Simulation summary

clean TiN(100) surface, reaction [C2H3O2]* + Mo(CO)6 → [C2H3O2]Mo(CO)5* + CO at a full inhibitor layer of acetic acid (bound by AcOH → C2H3O2* + ½ H2; 5.6 per nm²), less one molecule per cell,, 1.78 nm² cell by r2SCAN+rVV10 -> reacting Mo-O distance at the transition state 3.12 Å, reacting Mo-C distance at the transition state 3.93 Å
clean Mo(110) surface, reaction MoO2Cl2 → MoOCl2* + O* at a full inhibitor layer of (dimethylamino)dimethyl(octyl)silane (bound by SiMe2(nOct)(NMe2) → SiC12H28N* + ½ H2; 2.6 per nm²), 1.54 nm² cell by r2SCAN+rVV10 -> reacting Mo-O distance at the transition state (shorter of two) 2.00 Å, reacting Mo-O distance at the transition state (longer of two) 3.13 Å
clean W(110) surface, reaction [C4H7O]* + Mo(cht)(CO)3 → [C4H7O]Mo(cht)(CO)2* + CO (Mo(cht)(CO)3 = tricarbonyl(cycloheptatriene)molybdenum) at a full inhibitor layer of butanal (bound by butanal → C4H7O* + ½ H2; 4.0 per nm²), less one molecule per cell,, 1.48 nm² cell by r2SCAN+rVV10 (remark: a spectator ligand has slipped on or left its metal; an unconfirmed saddle) -> reacting Mo-O distance at the transition state 2.18 Å, reacting Mo-C distance at the transition state 2.91 Å
amorphous Al2O3 with 7.2 OH per nm², reaction MoCl5 → MoCl4* + Cl* at a full inhibitor layer of FC6H4NH2 (bound by FC6H4NH2 + OH* → C6H5NF* + H2O; 3.6 per nm²), 1.11 nm² cell by r2SCAN+rVV10 (remark: an unconfirmed saddle; one patch of a glass that a learned potential made; the slab has a lower form) -> reacting Mo-O distance at the transition state 2.14 Å, reacting Cl-Al distance at the transition state 2.83 Å, reacting Mo-Cl distance at the transition state 2.54 Å, reacting O-Al distance at the transition state 1.85 Å
amorphous SiO2 surface with an OH density of 4.1 nm⁻², reaction Mo(CO)6 → Mo(CO)5* + CO at a full inhibitor layer of (dimethylamino)dimethyl(octyl)silane (bound by SiMe2(nOct)(NMe2) + H* → SiC10H23* + C2H7N; 2.8 per nm²), less one molecule per cell,, 1.45 nm² cell by r2SCAN+rVV10 (remark: one patch of a glass that a learned potential made; the reference layer relaxed to a lower form; the slab has a lower form) -> reacting Mo-O distance at the transition state 2.82 Å, reacting Mo-C distance at the transition state 2.98 Å